At the HSE level, AlPOTe2Se (P1) (remark: doubtful: it includes the strain energy of another functional's geometry) shows an enthalpy of mixing ΔH_mix from the P1 end members AlPOSe3 and AlPOTe3 of 6.355 meV/atom.